DFT results

Task: estimate the r2SCAN with the gap of HSE06, with independent particles result for BaZnOSe (No. 160).
Answer: 193 nm k value of the film 1.13 and optical constant n of the film at a wavelength of 193 nm 2.52

Task: estimate the Boltzmann equation in the hybrid HSE06 result for Cu5ZnO8 (I-4m2).
Answer: off-diagonal fraction κOD/κL at 300 K from phonon Boltzmann transport at the HSE06 level 3.97 % and mean relative phonon linewidth at 300 K (HSE06) 1.5 %

Task: estimate the r²SCAN result for the (210) facet of RuBe3 (No. 51).
Answer: surface energy per unit area 2.74 J m-2

Q: What does r²SCAN give for the (211) surface of CoGa4Al (I4/mcm) (no spin)?
A: The surface energy per unit area is 1.06 J m-2.

Q: What does HSE06 give for CrMoF6 (No. 148) (temperature: 300)?
A: The proportion of heat-carrying phonon scattering due to 4-phonon interactions at 300 K (Peierls-Boltzmann equation, HSE06 hybrid functional) is 11.5 % and the mean free path above which phonons carry half of the heat at 300 K (Boltzmann transport, HSE06) is 20.5 nm.

Q: What does phonons at Γ and the response to a field (r2SCAN) give for delafossite CuInO2 (No. 166)?
A: The εs (AMSET input) is 8.2 and the effective polar phonon energy is 60 meV.

Q: What does PBEsol give for ScZr3Os4 (No. 229)?
A: The G is 107 GPa and the Young's modulus (Y) is 275 GPa.

Q: What does PBE0 give for Ca2SiO3(CN2) (No. 189)?
A: The high-frequency dielectric constant ε∞ is 2.77, the lowest Γ-point optical vibrational wavenumber is 101 cm⁻¹ and the maximum zone-center phonon frequency with LO-TO splitting is 2236 cm⁻¹.